Formula	Symmetry	System	Method	Remark	Result
YZrGe	P4/nmm	(100) surface, 4.1 Å film	HSE12s	doubtful: it includes the strain energy of another functional's geometry	surface energy 1.49 J/m²
UNiO4	Imma	neutral Ni vacancy, 24-atom cell	PBEsol	-	net spin moment of the cell 3.999 μB; largest spin moment on one atom 1.044 μB
Ta6Zn7	R-3m	aluminum on the zinc site (6-fold site), 14.3% Al substitution	HSE12s	-	density of states within about 0.4 eV of the Fermi level 0.351 states/eV per atom
Y2Sc3GaN6	C2/m	(100) surface, 20.6 Å film	HSE06	-	ionization potential 3.48 eV
GaAlSb2	Cm	-	HSE06@PBE	-	calculated band gap 1.12 eV
CsMgAgS2	Cmme	-	WC	-	formation energy -1.13 eV per atom
Ga3AlN2As2	Pm	-	HISS	-	density of states within about 0.4 eV of the Fermi level 0.061 states/eV per atom
MgLaSi2	I41/amd	-	PBEsol	-	lattice constant a 4.275 Å; lattice constant c 36.76 Å
Mg3BN3 (magnesium boron nitride)	P4/mmm	platinum on the boron site, 1 in every 8 substituted	LDA	doubtful: the moment doesn't fit the electron count, so bands are partly filled on this k-mesh	net spin moment of the cell 2.506 μB; largest spin moment on one atom 0.565 μB
Ta3W13	Amm2	-	PBEsol	-	formation energy -0.07 eV per atom
ZrGeSSe3	Cmc21	-	HSE03	-	calculated band gap 1.19 eV
PtAlO4	I41md	neutral platinum vacancy, 24-atom supercell	PBEsol	-	density of states within about 0.4 eV of the Fermi level 0.651 states/eV per atom
Nb4VN5	P-6m2	oxygen on the nitrogen site (site 2 of 3), 1 in every 20 substituted	PBEsol	-	density of states within about 0.4 eV of the Fermi level 0.128 states/eV per atom
InAl3P3As	P1	-	DD-r²SCANH	-	calculated widest gap near the Fermi level 2.408 eV; calculated gap between filled and empty levels 2.408 eV
SnAsTe3	-	sheet	SCAN+rVV10	-	work function 5.01 eV
alpha-lead(IV) oxide	Pbcn	zinc on the lead site, 1 in every 8 substituted	mBEEF	-	net spin moment of the cell 2.031 μB; largest spin moment on one atom 0.503 μB